Computed values

compound, symmetry, system, method, remark, result
solid Mo(C4H6)3 (C4H6 has SMILES C=CC=C), -, "molecular crystal, space group P63/m, 2 formula units per primitive cell, an ordered model of a disordered crystal", r2SCAN+rVV10//rev-vdW-DF2, the same calculation in rev-vdW-DF2 missed its lab check on differences between like compounds; melting and decomposition are ignored, log10(p_vap/Pa) at 25 °C -2.3; log10(p_vap/Pa) at 75 °C 0.1; log10(p_vap/Pa) at 125 °C 1.8; log10(p_vap/Pa) at 175 °C 3.2; subl. temp. (VP = 1 mmHg) 408 K
the gas-phase reaction CH3OH → HCHO + H2, -, -, rev-vdW-DF2//PBE0-D3(BJ), the same calculation in ωB97M-V missed its lab check on main-group barriers, enthalpy of activation at 298 K for a single step 337.1 kJ/mol
OH-terminated a-MoO3 (4.1 OH/nm²) as a model for molybdenum native oxide, -, "HfCl4 adsorbed on a full inhibitor layer of butanethiol (bound by BuSH + OH* → C4H9S* + H2O; 4.1 per nm²), less one molecule per cell,, slab cell with a surface area of 1.46 nm²", optB88-vdW//r2SCAN+rVV10, not checked against measurements; one patch of a glass that a learned potential made, "adsorption energy for molecular (undissociated) adsorption, negative if favourable -1.35 eV"
pristine Ir(111), -, "reaction SiMe3(NMe2) → SiMe3* + NMe2* (SiMe3(NMe2) = (dimethylamino)trimethylsilane), slab cell with a surface area of 1.02 nm²", RPBE//r2SCAN+rVV10, r2SCAN+rVV10 missed its lab check on barriers; a structure isn't fully relaxed, energy barrier with respect to the adsorbed state 1.34 eV; transition-state energy relative to the separated reactants 2.01 eV
gas-phase dissociative electron attachment e⁻ + Ru(allyl)I(CO)3 → RuI(CO)3⁻ + allyl, -, -, ωB97M-V//ωB97X-D3(BJ), not checked against measurements, thermochemical threshold at 0 K -0.13 eV
the gas-phase reaction Al(CH3CH(CH3)O)(CH3)2 + cyclo[OSiH2OSiH2OSiH2] → Al(OSiH2OSiH2OSiH2CH3)(CH3CH(CH3)O)(CH3), -, second reactant: a molecular model of a siloxane ring of three Si; surface modeled: silica, PW6B95-D3(BJ)//ωB97X-D3(BJ), not checked against measurements, enthalpy of the singlet transition state relative to the separated reactants at 298 K 20.2 kJ/mol
Ga2O3 (amorphous), -, "O atom (bonded to 3 Ga; to 4 Ga without the defect; 3.44 Å from the defect) at an O vacancy (charge 0; the missing O was bonded to 3 Ga; nearest metals Ga at 1.5 Å, Ga at 1.6 Å, Ga at 2.2 Å, Ga at 3.4 Å and Ga at 3.5 Å)", LAK on r2SCAN geometries, "such values missed their lab check; a learned potential made the glass; the sign means little, as η is near 1", nuclear quadrupole coupling constant C_Q of ¹⁷O 3.97 MHz
wurtzite GaN, P63mc, "interstitial Ti, charge +3, spin 1/2, about Cs symmetry, nucleus: Ti with 6 N at 1.83 to 2.68 Å and 5 Ga at 2.46 to 2.58 Å, part of the defect and with the most spin", PBEsol on HSE06 geometries, -, spin density integrated over the atom's Voronoi cell 0.752 electrons
an extra Ge atom in organosilicate glass (SiCOH) with two methyl groups to three Si, -, "charge 0, mean over cells", r²SCAN, the glass is a bond-switching model, atoms-in-molecules charge of Ge at the migration TS 0.61 e; M_tot at the migration TS 0 Bohr magnetons; distance from Ge to its nearest atom at the transition state of migration 1.62 Å; glass strain energy at the top of the migration barrier 4.35 eV
gaseous CuCl(C2Me2), -, C2Me2: 2-butyne, PBE0-D3(BJ), -, "Cu-Cl bond distance, center to ligand 2.073 Å; Cu-C bond distance, center to ligand 1.987 Å; intrinsic atomic orbital (IAO) charge of the central Cu atom 0.71 e; QTAIM charge on the central Cu 0.56 e"
amorphous In-Zn-O with In:Zn = 1:3, -, "Zn atom (neighbours O at 1.91, 1.94 and 2.05 Å; nearest metal Zn at 2.74 Å; 3.91 Å from the defect) at interstitial H (charge +1; as a hydroxyl; nearest metals Zn at 2.3 Å, Zn at 2.4 Å, Zn at 2.5 Å, Zn at 2.6 Å and Zn at 2.7 Å)", r²SCAN, such values missed their lab check; a learned potential made the glass, nuclear quadrupole coupling constant C_Q of ⁶⁷Zn 39.4 MHz; η (EFG) 0.70
gaseous Fe(C2H4)(CO)4⁻, -, "doublet, in loosely held pieces, anion of: tetracarbonyl(ethylene)iron", ωB97X-D3(BJ), -, Hirshfeld partial charge on iron -0.15 e; Hirshfeld spin population ρ_spin(Fe) 0.82
otherwise H-terminated Si(110), -, "reaction SiHCl3(g) → SiHCl2* + Cl* (dissociative adsorption) at two top atoms that surface each other across a trough (bare Si and bare Si), lateral cell area of 1.25 nm²", HSE06-D3(BJ)//r2SCAN+rVV10, not checked against measurements, "adsorption energy of the reactant before it reacts (negative values mean binding) -0.45 eV; reaction energy ΔE, separated reactants → product -2.43 eV"
monoclinic hafnium dioxide, -, "Si dopant on a Hf site, charge 0, C1 symmetry, local vibrational mode: the 2nd highest of 2, mainly a stretch of O-Si", HSE06 at r2SCAN's lattice, "its lab check passed, but had no case like this; may lie within the host's longitudinal optical band", harmonic vibrational frequency 864 1/cm
O vacancy near the interface of SiO2 on a Si0.75Ge0.25(001) layer strained to the Si lattice, -, "depth 1.8 Å in a-SiO2 from interface 1, 2-fold Si-coordinated site, EF = EV(Si0.75Ge0.25), O2 molecule as reference", r²SCAN, one site in one model; not checked against measurements, defect formation energy in charge state 0 5.30 eV
surface reaction H2* + Br* → HBr* + H* on the Si-terminated TaSi2(10-12) surface, -, -, rev-vdW-DF2, "a lower path, on which other bonds change too, may exist", "dTS(H–H) of the breaking bond 1.72 Å; r(H···Br) of the newly forming bond in the transition structure 1.48 Å; magnitude of the TS imaginary frequency with the slab atoms held fixed 200 1/cm; Q_ads^TS (Bader, net) -0.66 e; ZPE correction to the forward barrier 0.04 eV"
substitutional N on the O site in amorphous In-Ga-O (In:Ga = 1:5), -, "at an O site with original Ga–O bond lengths of 1.87, 1.91 and 1.92 Å, EF at the CBM, referenced to ½N2 and ½O2", HSE06, "a learned potential made the glass; not checked against measurements, and a related check on crystals missed; a single hole may be bound too weakly; one site in one model", formation energy in charge state 0 4.24 eV
a 2-atom W cluster on bare α-Al2O3(0001), -, "lowest form found, unreacted with the surface", PBEsol, the same calculation in r2SCAN+rVV10 missed its lab check, "average adatom–adatom binding energy per atom of the cluster, isolated-adatom reference (positive = attractive) 1.85 eV; single-atom removal energy, referenced to an isolated adatom on the surface 3.69 eV; energy per metal atom referenced to the bulk phase of the metal 4.75 eV; cluster binding energy per atom with respect to atoms in vacuum (> 0 if bound) 4.39 eV"
step in which adsorbed Al(C2H5)3F and adsorbed TaF4 react to give adsorbed Al(C2H5)2F and adsorbed Ta(C2H5)F4 on Al-terminated Al3Ta(110), -, -, harmonic transition-state theory on optB88-vdW//rev-vdW-DF2, "the same calculation in rev-vdW-DF2 missed its lab check on barriers; the saddle is only one stage's, and another may be higher; DFT didn't follow the whole path", "log10 of the site-normalized forward rate constant in s⁻¹ at unit coverages, 200 °C 5.2; log10 of the site-normalized forward rate constant in s⁻¹ at unit coverages, 300 °C 6.4; log10 of the site-normalized forward rate constant in s⁻¹ at unit coverages, 400 °C 7.3; log10 kb (s⁻¹ per site, unit coverages) at 300 °C 6.4"
"MoCl5 on the wurtzite ZnO(10-10) facet, hydroxylated with 3.0 terminal and 3.0 bridging OH per nm² and carrying 3.0 H2O per nm²", -, "non-dissociative adsorption, θ = 0.75 nm⁻²", HSE06-D3//r2SCAN+rVV10, "not checked against measurements; at best metastable, as a reacted form is lower in r2SCAN+rVV10; a bond of the surface opens", "adsorption energy, defined as E(adsorbate/surface) − E(surface) − E(free adsorbate) -3.04 eV"
fluorite-type lutetium dihydride, -, at the r2SCAN equilibrium geometry, HSE06, -, mean Fermi velocity vF 8.99 ×10⁵ m/s
β-trisilicon tetranitride, "P63/m, #176", "Ir dopant on a Si site, charge state +1", r²SCAN, such values missed their lab check, N 1s EB(defective) − EB(pristine) in the initial-state picture for an atom 1.8 Å from the defect centre 2.27 eV; average change in nitrogen 1s binding energy from its perfect-crystal value for 2 atoms 1.9 Å from the defect center (initial-state approximation) 1.16 eV; N 1s EB(defective) − EB(pristine) in the initial-state picture for an atom 2.0 Å from the defect centre 1.39 eV; N 1s EB(defective) − EB(pristine) in the initial-state picture for an atom 2.6 Å from the defect centre 1.56 eV; average change in nitrogen 1s binding energy from its perfect-crystal value for 2 atoms 3.3 Å from the defect center (initial-state approximation) 0.65 eV
decomposition of adsorbed CH3NH2 to adsorbed CH2NH2 and adsorbed H on the nitrogen-terminated (10-11) face of ε-TaN, -, -, harmonic transition-state theory on r2SCAN+rVV10//rev-vdW-DF2, the same calculation in rev-vdW-DF2 missed its lab check on barriers, "decadic logarithm of the forward rate coefficient in s⁻¹ at 200 °C 3.6; decadic logarithm of the forward rate coefficient in s⁻¹ at 300 °C 5.2; decadic logarithm of the forward rate coefficient in s⁻¹ at 400 °C 6.3; log10 kb (s⁻¹ per site, unit coverages) at 300 °C -1.7; log10 of the fraction of gas-phase collisions with the surface that lead to reaction at 300 °C 0.0"
"amorphous SiO2 of ordinary density, built by bond switching", -, "one NH3 molecule, at one cell's lowest site, centred 2.36 Å from the nearest atom of the undisturbed glass, closest contact N to Si 2.00 Å", r2SCAN on r2SCAN+rVV10 geometries, not checked against measurements; the glass is a bond-switching model, "E_sol (vs. free gas, < 0 if bound) -0.57 eV"
clean Si(001)-2x1, -, "reaction H2O(g) → OH* + H* (dissociative adsorption) at the two atoms of one dimer (bare Ge and bare Ge), lateral cell area of 2.36 nm²", rev-vdW-DF2//r2SCAN+rVV10, not checked against measurements, "reaction energy ΔE, separated reactants → product -0.98 eV"
the aqueous cleavage of the Ga-As bond of Ga(OH)2(H2O)-AsH2 (a cluster model of GaAs) by OH⁻, -, "1 further explicit water, etchant at 1 mol/L, an alternative to the lowest path found, hydrolysis", ωB97M-V/SMD//B3LYP-D4, "this method missed its lab check; the metal has fewer neighbors than in many solids, so may react far more easily than its film; the metal may hold too few waters; with so few waters the separated reactants lie too high, so the etchant seems too reactive; ωB97M-V's barriers on metals are below measured ones", activation free energy at 25 °C (largest rise from the reactants or any earlier minimum) 122.2 kJ/mol
the gas-phase dissociative electron attachment e⁻ + RhCp(CO)(NMe3) → RhCp(CO)⁻ + NMe3, -, -, B2GP-PLYP-D3(BJ)//ωB97X-D3(BJ), not checked against measurements, thermochemical threshold at 0 K -0.04 eV
"a-Si2N2O (NH2: 1.7 nm⁻², OH: 3.4 nm⁻², NH: 3.4 nm⁻²)", -, "reaction PH2(tBu) → C4H10P* + H* (by P-H scission, with the H going to the surface's N or O, opening one of the surface's Si-N bonds; PH2(tBu) = (tert-butyl)phosphine), cell footprint 1.18 nm², gas pressure set to 10 Pa", transition-state theory on r2SCAN+rVV10, "this method missed its lab check on sticking probabilities; its edge-sharing tetrahedra may be unusually reactive; one patch of a glass that a learned potential made; the product can fall back, so it assumes a further step that takes 1 s; the slab has a lower form", "log10(r_net / s⁻¹) per site at 150 °C, competing reactions neglected -15.7; log10(r_net / s⁻¹) per site at 250 °C, competing reactions neglected -12.8; log10(r_net / s⁻¹) per site at 350 °C, competing reactions neglected -11.0; log10(r_net / s⁻¹) per site at 450 °C, competing reactions neglected -11.0"
gaseous CH2F, -, name: fluoromethyl radical, ωB97X-D3(BJ), -, Hirshfeld partial charge on carbon -0.02 e; partial charge per H atom (Hirshfeld) 0.06 e; Hirshfeld partial charge on fluorine -0.09 e; Hirshfeld spin population ρ_spin(C) 0.76; integrated spin density on each H atom (Hirshfeld partitioning) 0.05; Hirshfeld spin population ρ_spin(F) 0.14
Ni2Si thermal ALD (Ni(CO)4 → SiH4 → H2) on Ni-terminated delta-Ni2Si(100) (b < a < c), -, "doses: 10 Pa for 2 s then 100 Pa for 10 s then 100 Pa for 10 s, with 5 s purges", a mean-field microkinetic model on rev-vdW-DF2 (worse than guessing on published processes), "this model missed its lab check; growth from the precursor alone may be false; the model has no sink for the precursor's carbon, so any that stays limits growth; saturation is unsure, as dense layers rebuild the surface; unlimited, CVD-like growth from an endless supply of gas, off the film's composition, with solid C favoured", net number of Ni atoms deposited per unit area per cycle at 400 °C 160000 atoms/nm²; net number of Si atoms deposited per unit area per cycle at 400 °C 310000 atoms/nm²
pristine Ru(0001), -, "reaction Hf(NMe2)4 → Hf(NMe2)3* + NMe2* (Hf(NMe2)4 = tetrakis(dimethylamido)hafnium) at a full inhibitor layer of C6H6 (bound by C6H6 → C6H6*; 2.5 per nm²), cell footprint 1.57 nm², gas pressure set to 10 Pa", transition-state theory on r2SCAN+rVV10, "not checked against measurements; from a constrained structure, not a true saddle; includes a rearrangement of the surface; the inhibitors move aside, over an unknown barrier; with estimated vibrations", base-10 logarithm of the Arrhenius A factor for reaction from the adsorbed precursor state in s⁻¹ at 250 °C 8.6; log10 of the rate constant from the adsorbed state in s⁻¹ at 250 °C -7.0
P21/c monoclinic phase of ZrO2 with Gd dopants at 6.25% of cation sites and charge-neutralizing O vacancies at 1.56% of sites, -, "epitaxial constraint: polar phase (111), biaxial strain +2%, orientation of lowest energy for this phase, 1 SQS, Zr30Gd2O63", PBEsol, not checked against measurements, "average clamped static dielectric constant 21.8; zero-frequency out-of-plane permittivity, strain-clamped, with long axis roughly 55° and twofold axis roughly 55° from the film normal and the normal in the obtuse monoclinic angle 22.3; mean optical dielectric constant 5.38; lowest principal clamped static permittivity ε^S 18.5; intermediate principal clamped static permittivity ε^S 23.1; largest principal static dielectric constant at fixed strain 23.7"